Calculated properties

We ran PET-OMat-S (machine-learned potential) on Ti2CoCu [Fm-3m] and found that its VRH shear modulus G is 29.85 GPa, its Young's modulus (Voigt–Reuss–Hill average) is 83.83 GPa, its elastic stiffness constant C11 is 168.8 GPa, its elastic stiffness constant C12 is 134.7 GPa, its elastic stiffness constant C44 is 43.45 GPa and its Poisson's ratio ν_H in the Hill approximation is 0.404. When Li2BaCaBi2 [C2/m] is calculated with LC-ωPBE, the VRH shear modulus G is 29.33 GPa, the Young's modulus (Voigt–Reuss–Hill average) is 69.27 GPa, the Poisson's ratio ν_H in the Hill approximation is 0.181, the longitudinal sound velocity v_l (polycrystalline) is 3.574 km s⁻¹, the v_t (polycrystal) is 2.231 km s⁻¹ and the Θ_D (elastic) is 239.3 K. When FePt₈ [I4/mmm] is calculated with MACE-MPA-0 (machine-learned potential), the VRH shear modulus G is 73.37 GPa, the Young's modulus (Voigt–Reuss–Hill average) is 200.7 GPa, the elastic stiffness constant C11 is 361.1 GPa, the elastic stiffness constant C12 is 180.5 GPa, the elastic stiffness constant C13 is 220.3 GPa and the elastic stiffness constant C33 is 314.8 GPa. When InSb3STe5 [Cm] is calculated with PET-OMAD-S+D3(BJ) (machine-learned potential), the VRH shear modulus G is 20.79 GPa, the Young's modulus (Voigt–Reuss–Hill average) is 54.66 GPa and the Poisson's ratio ν_H in the Hill approximation is 0.314. When AgInTe₄ [P-1] is calculated with r²SCAN, the VRH shear modulus G is 13.09 GPa, the Young's modulus (Voigt–Reuss–Hill average) is 33.92 GPa, the Poisson's ratio ν_H in the Hill approximation is 0.296, the longitudinal sound velocity v_l (polycrystalline) is 2.610 km s⁻¹, the v_t (polycrystal) is 1.406 km s⁻¹ and the Θ_D (elastic) is 149.3 K. We ran MACE-MPA-0 (machine-learned potential) on Mn₃Rh₂Se₈ [C2/m] (remark: not the ground state) and found that its VRH shear modulus G is 14.53 GPa, its Young's modulus (Voigt–Reuss–Hill average) is 38.79 GPa, its Poisson's ratio ν_H in the Hill approximation is 0.335, its longitudinal sound velocity v_l (polycrystalline) is 3.190 km s⁻¹, its v_t (polycrystal) is 1.589 km s⁻¹ and its Θ_D (elastic) is 188.8 K. We ran PET-OMat-S (machine-learned potential) on LaCeIr₂Ga₆ [Amm2] and found that its VRH shear modulus G is 21.49 GPa, its Young's modulus (Voigt–Reuss–Hill average) is 59.42 GPa, its largest normal-mode wavenumber at the simulation cell's Brillouin-zone center is 241.6 cm⁻¹, its energy of mixing ΔE_mix (reference states: CeIrGa₃ and LaIrGa₃, both in space group I4mm) is 3.572 meV/atom, its Poisson's ratio ν_H in the Hill approximation is 0.383 and its longitudinal sound velocity v_l (polycrystalline) is 3.541 km s⁻¹. When Bi2Te2O7 [C2/m] is calculated with MACE-MPA-0+D3(BJ) (machine-learned potential), the VRH shear modulus G is 26.02 GPa, the Young's modulus (Voigt–Reuss–Hill average) is 66.19 GPa, the Poisson's ratio ν_H in the Hill approximation is 0.272, the longitudinal sound velocity v_l (polycrystalline) is 3.349 km s⁻¹, the v_t (polycrystal) is 1.875 km s⁻¹ and the Θ_D (elastic) is 246.5 K. When Cs₂Ca₂PSb [P4mm] is calculated with PET-OMat-S (machine-learned potential), the VRH shear modulus G is 10.03 GPa, the Young's modulus (Voigt–Reuss–Hill average) is 25.10 GPa, the elastic stiffness constant C11 is 37.64 GPa, the elastic stiffness constant C12 is 6.34 GPa, the elastic stiffness constant C13 is 10.02 GPa and the elastic stiffness constant C33 is 24.97 GPa. When As₃Se₂SCl₃ [R3] is calculated with PBEsol+D3, the VRH shear modulus G is 23.37 GPa, the Young's modulus (Voigt–Reuss–Hill average) is 58.75 GPa, the largest normal-mode wavenumber at the simulation cell's Brillouin-zone center is 320.6 cm⁻¹, the energy of mixing ΔE_mix (reference states: AsSeCl and AsSCl, both in space group P3m1) is 0.791 meV/atom and the Poisson's ratio ν_H in the Hill approximation is 0.257. We ran PET-OMAD-S (machine-learned potential) on ZrWO4 [I41/amd] and found that its VRH shear modulus G is 129.1 GPa, its Young's modulus (Voigt–Reuss–Hill average) is 338.0 GPa, its elastic stiffness constant C11 is 535.0 GPa, its elastic stiffness constant C12 is 165.7 GPa, its elastic stiffness constant C13 is 178.6 GPa and its elastic stiffness constant C33 is 537.7 GPa. When ScVFe₂ [P4/mmm] is calculated with PET-OMat-S (machine-learned potential), the VRH shear modulus G is 73.55 GPa, the Young's modulus (Voigt–Reuss–Hill average) is 190.4 GPa, the elastic stiffness constant C11 is 303.6 GPa, the elastic stiffness constant C12 is 71.79 GPa, the elastic stiffness constant C13 is 94.94 GPa and the elastic stiffness constant C33 is 257.0 GPa. When Sn₃S₄Se₂ [P3m1] is calculated with MACE-MPA-0+D3(BJ) (machine-learned potential), the VRH shear modulus G is 21.14 GPa, the Young's modulus (Voigt–Reuss–Hill average) is 52.83 GPa, the elastic stiffness constant C11 is 118.0 GPa, the elastic stiffness constant C12 is 40.10 GPa, the elastic stiffness constant C13 is 8.28 GPa and the elastic stiffness constant C33 is 34.80 GPa. When Pb₆S₂Te₃Se [Cm] is calculated with GGA-PBEsol, the VRH shear modulus G is 28.34 GPa, the Young's modulus (Voigt–Reuss–Hill average) is 71.59 GPa, the largest normal-mode wavenumber at the simulation cell's Brillouin-zone center is 182.8 cm⁻¹, the energy of mixing ΔE_mix (reference states: Pb₃STe₂ and Pb₃SSe₂, both in space group P-3m1) is 5.136 meV/atom, the Poisson's ratio ν_H in the Hill approximation is 0.263 and the longitudinal sound velocity v_l (polycrystalline) is 3.276 km s⁻¹. We ran MACE-MPA-0 (machine-learned potential) on Ni₂GaS₃ [Cc] and found that its VRH shear modulus G is 26.62 GPa, its Young's modulus (Voigt–Reuss–Hill average) is 71.76 GPa, its Poisson's ratio ν_H in the Hill approximation is 0.348, its longitudinal sound velocity v_l (polycrystalline) is 5.060 km s⁻¹, its v_t (polycrystal) is 2.444 km s⁻¹ and its Θ_D (elastic) is 314.5 K. When Ni12In2AlGa [I4/mmm] is calculated with SevenNet-l3i5 (machine-learned potential), the VRH shear modulus G is 58.36 GPa, the Young's modulus (Voigt–Reuss–Hill average) is 157.1 GPa, the largest normal-mode wavenumber at the simulation cell's Brillouin-zone center is 305.2 cm⁻¹, the energy of mixing ΔE_mix (reference states: Ni₆InGa and Ni₆InAl, both in space group P4/mmm) is 0.771 meV/atom, the Poisson's ratio ν_H in the Hill approximation is 0.346 and the longitudinal sound velocity v_l (polycrystalline) is 5.316 km s⁻¹. When Co₂PdNi [P-6m2] is calculated with PET-OMat-S (machine-learned potential), the VRH shear modulus G is 77.68 GPa, the Young's modulus (Voigt–Reuss–Hill average) is 204.2 GPa, the elastic stiffness constant C11 is 305.0 GPa, the elastic stiffness constant C12 is 140.0 GPa, the elastic stiffness constant C13 is 109.5 GPa and the elastic stiffness constant C33 is 323.3 GPa. When Ir2CoPt [P4mm] is calculated with PET-OMat-S (machine-learned potential), the VRH shear modulus G is 140.2 GPa, the Young's modulus (Voigt–Reuss–Hill average) is 350.1 GPa, the elastic stiffness constant C11 is 473.4 GPa, the elastic stiffness constant C12 is 96.90 GPa, the elastic stiffness constant C13 is 155.4 GPa and the elastic stiffness constant C33 is 333.5 GPa. We ran PET-OMAD-S (machine-learned potential) on CaMgGa₂ [Fm-3m] and found that its VRH shear modulus G is 18.82 GPa, its Young's modulus (Voigt–Reuss–Hill average) is 49.29 GPa, its elastic stiffness constant C11 is 57.18 GPa, its elastic stiffness constant C12 is 36.14 GPa, its elastic stiffness constant C44 is 27.77 GPa and its Poisson's ratio ν_H in the Hill approximation is 0.310. When GdYSc₂O₆ [Pmn2₁] is calculated with SevenNet-l3i5+D3(BJ) (machine-learned potential), the VRH shear modulus G is 75.81 GPa, the Young's modulus (Voigt–Reuss–Hill average) is 197.2 GPa, the largest normal-mode wavenumber at the simulation cell's Brillouin-zone center is 651.6 cm⁻¹, the energy of mixing ΔE_mix (reference states: GdScO₃ and YScO₃, both in space group Pnma) is 0.107 meV/atom, the Poisson's ratio ν_H in the Hill approximation is 0.300 and the longitudinal sound velocity v_l (polycrystalline) is 6.781 km s⁻¹. When Ti₃NbCo₄Cu₂ [Amm2] is calculated with PET-OMat-S (machine-learned potential), the VRH shear modulus G is 51.81 GPa, the Young's modulus (Voigt–Reuss–Hill average) is 140.2 GPa, the largest normal-mode wavenumber at the simulation cell's Brillouin-zone center is 289.9 cm⁻¹, the Poisson's ratio ν_H in the Hill approximation is 0.353, the longitudinal sound velocity v_l (polycrystalline) is 5.562 km s⁻¹ and the v_t (polycrystal) is 2.654 km s⁻¹. We ran SevenNet-l3i5 (machine-learned potential) on ordered Nb₃Mo₀.₇₅W₀.₂₅ [I4/mmm] and found that its VRH shear modulus G is 24.55 GPa, its Young's modulus (Voigt–Reuss–Hill average) is 70.74 GPa, its largest normal-mode wavenumber at the simulation cell's Brillouin-zone center is 241.7 cm⁻¹, its energy of mixing ΔE_mix (reference states: Nb₃Mo and Nb₃W, both in space group P4/mmm) is 2.820 meV/atom, its Poisson's ratio ν_H in the Hill approximation is 0.441 and its longitudinal sound velocity v_l (polycrystalline) is 4.999 km s⁻¹. We ran PET-MAD-S 1.6 (machine-learned potential) on Zr₂AuAg [I4/mmm] and found that its VRH shear modulus G is 31.11 GPa, its Young's modulus (Voigt–Reuss–Hill average) is 84.98 GPa, its elastic stiffness constant C11 is 131.7 GPa, its elastic stiffness constant C12 is 67.50 GPa, its elastic stiffness constant C13 is 104.9 GPa and its elastic stiffness constant C33 is 188.2 GPa. We ran r²SCAN on Cs2Sr2STe2 [C2/m] and found that its VRH shear modulus G is 6.27 GPa, its Young's modulus (Voigt–Reuss–Hill average) is 16.28 GPa, its Poisson's ratio ν_H in the Hill approximation is 0.299, its longitudinal sound velocity v_l (polycrystalline) is 2.435 km s⁻¹, its v_t (polycrystal) is 1.305 km s⁻¹ and its Θ_D (elastic) is 120.3 K. When MgHfSn₂ [R-3m] is calculated with PET-OMAD-S (machine-learned potential), the VRH shear modulus G is 37.51 GPa, the Young's modulus (Voigt–Reuss–Hill average) is 96.48 GPa, the elastic stiffness constant C11 is 122.4 GPa, the elastic stiffness constant C12 is 56.08 GPa, the elastic stiffness constant C13 is 41.33 GPa and the elastic stiffness constant C33 is 155.3 GPa. We ran MACE-MPA-0 (machine-learned potential) on ordered Cd₀.₈Hg₀.₂O [C2/m] and found that its VRH shear modulus G is 27.33 GPa, its Young's modulus (Voigt–Reuss–Hill average) is 76.23 GPa, its Poisson's ratio ν_H in the Hill approximation is 0.395, its longitudinal sound velocity v_l (polycrystalline) is 4.248 km s⁻¹, its v_t (polycrystal) is 1.772 km s⁻¹ and its Θ_D (elastic) is 248.0 K. We ran PET-OMAD-S (machine-learned potential) on In4Ga3BSb8 [P3m1] and found that its VRH shear modulus G is 21.31 GPa, its Young's modulus (Voigt–Reuss–Hill average) is 55.52 GPa, its elastic stiffness constant C11 is 73.39 GPa, its elastic stiffness constant C12 is 35.05 GPa, its elastic stiffness constant C13 is 26.86 GPa and its elastic stiffness constant C33 is 99.33 GPa. We ran r²SCAN on KNa₂LaI₆ [R3] and found that its VRH shear modulus G is 4.68 GPa, its Young's modulus (Voigt–Reuss–Hill average) is 12.52 GPa, its elastic stiffness constant C11 is 18.59 GPa, its elastic stiffness constant C12 is 10.47 GPa, its elastic stiffness constant C13 is 9.84 GPa and its elastic stiffness constant C33 is 18.41 GPa. When Hf₈NbC₆ [C2/m] is calculated with PET-OMAD-S (machine-learned potential), the VRH shear modulus G is 113.8 GPa, the Young's modulus (Voigt–Reuss–Hill average) is 279.1 GPa, the largest normal-mode wavenumber at the simulation cell's Brillouin-zone center is 635.1 cm⁻¹, the energy of mixing ΔE_mix (reference states: Hf₃C₂ and Nb₃C₂, both in space group R-3m) is 0.157 meV/atom, the Poisson's ratio ν_H in the Hill approximation is 0.226 and the longitudinal sound velocity v_l (polycrystalline) is 5.127 km s⁻¹. We ran PET-OMat-S (machine-learned potential) on MoAsP [P1] and found that its VRH shear modulus G is 97.85 GPa, its Young's modulus (Voigt–Reuss–Hill average) is 241.9 GPa, its largest normal-mode wavenumber at the simulation cell's Brillouin-zone center is 408.2 cm⁻¹, its energy of mixing ΔE_mix (reference states: MoP₂ and MoAs₂, both in space group Cmc21) is 17.81 meV/atom, its Poisson's ratio ν_H in the Hill approximation is 0.236 and its longitudinal sound velocity v_l (polycrystalline) is 6.366 km s⁻¹. We ran PET-OMAD-S (machine-learned potential) on HfAgZn [I4mm] and found that its VRH shear modulus G is 36.96 GPa, its Young's modulus (Voigt–Reuss–Hill average) is 99.91 GPa, its elastic stiffness constant C11 is 133.2 GPa, its elastic stiffness constant C12 is 99.19 GPa, its elastic stiffness constant C13 is 101.8 GPa and its elastic stiffness constant C33 is 139.7 GPa. When RuRh₃ [P4/mmm] is calculated with SevenNet-0 (machine-learned potential), the VRH shear modulus G is 55.79 GPa, the Young's modulus (Voigt–Reuss–Hill average) is 155.9 GPa, the elastic stiffness constant C11 is 344.6 GPa, the elastic stiffness constant C12 is 190.9 GPa, the elastic stiffness constant C13 is 229.9 GPa and the elastic stiffness constant C33 is 286.0 GPa.